DFT results

With r2SCAN+rVV10, we obtain for C₂H₅N₃OS (P2₁/c) a rms displacement at 298 K (C, a) of 0.137 Å, a rms displacement at 298 K (C, b) of 0.163 Å, a rms displacement at 298 K (C, c) of 0.151 Å, a rms displacement at 298 K (H, a) of 0.188 Å, a rms displacement at 298 K (H, b) of 0.228 Å and a rms displacement at 298 K (H, c) of 0.238 Å.
With DFT (r2SCAN), we obtain for Ba₃SrMg₄F₁₆ (Cm) a formation energy of -4.01 eV/atom.
Calculations on free carriers (electrons) in In₇GeIrO₈ (F4̄3m) with r2SCAN + SOC (remark: The undoped crystal's own electrons and holes change the coefficient by 10 μV/K or more up to 10¹⁸ per cm³ at 900 K, and the second set's often at heavier doping and lower temperature too. Those values hang on the gap, and on giving electrons and holes the same relaxation time. r2SCAN usually makes a gap too narrow. HSE06 gives these bands a gap of 1.29 eV) yield a Seebeck coefficient at 900 K (doping 1e+18 per cm³) of -312 μV/K, a Seebeck coefficient at 900 K (doping 1e+19 per cm³) of -200 μV/K and a Seebeck coefficient at 900 K (doping 1e+20 per cm³) of -75 μV/K.
Calculations on free carriers (electrons) in AgBiOS (P4/nmm) with r2SCAN + SOC (remark: The undoped crystal's own electrons and holes change the coefficient by 10 μV/K or more up to 10¹⁸ per cm³ at 900 K, and the second set's often at heavier doping and lower temperature too. Those values hang on the gap, and on giving electrons and holes the same relaxation time. r2SCAN usually makes a gap too narrow. HSE06 gives these bands a gap of 1.12 eV) yield a Seebeck coefficient at 900 K (doping 1e+18 per cm³) of -258 μV/K, a Seebeck coefficient at 900 K (doping 1e+19 per cm³) of -298 μV/K and a Seebeck coefficient at 900 K (doping 1e+20 per cm³) of -146 μV/K.